{"formula": "BaSr₂O₃", "sg": "P-3m1, no. 164", "case": "neutral V_O (next to 6 Sr), 24-atom cell", "xc": "PBEsol", "mean outward displacement of first-shell atoms from the defect site [angstrom]": 0.091, "displacement d_max of the most displaced host atom [angstrom]": 0.092}
{"formula": "Hg₂ZnTe₃", "sg": "Imm2, no. 44", "case": "(010) surface, 13.8 Å film", "xc": "r²SCAN", "mean distance to the closest neighbouring atom [angstrom]": 2.702, "height difference between the highest and lowest nuclei in the film [angstrom]": 11.56, "shortest interatomic distance d_min [angstrom]": 2.619}
{"formula": "ScAlN2", "sg": "P4/mmm", "xc": "HSE06", "calculated band gap Eg [eV]": 1.87}
{"formula": "ZrTi₂C₃", "sg": "P-3m1, no. 164", "case": "neutral V_Zr, 24-atom cell", "xc": "r2SCAN+SOC", "density of electronic states g(E) within roughly 0.4 eV on either side of the Fermi level [states/eV per atom]": 0.279}
{"formula": "WGeSi", "sg": "C2/m", "case": "(100) surface, 12.0 Å film", "xc": "r²SCAN", "remark": "doubtful: it includes the strain energy of another functional's geometry", "surface formation energy [J m-2]": 2.09}
{"formula": "cubic Laves phase NbCo₂", "case": "neutral V_Co, 24-atom cell, Nb-rich", "xc": "SevenNet-0 (machine-learned potential)", "E_f [eV]": 1.01}
{"formula": "InGa2AlO6", "sg": "R3", "case": "Sn substituting for In, 1 in 4", "xc": "PET-OMat-S+D3(BJ) (machine-learned potential)", "energy of substitution [eV]": 0.87}
{"formula": "ordered Hf₀.₂₅Zr₀.₇₅SiS", "sg": "I4mm, no. 107", "case": "neutral V_Zr (site 2 of 2), 24-atom cell, from the pure elements", "xc": "PBEsol", "remark": "doubtful", "E_f [eV]": 4.79}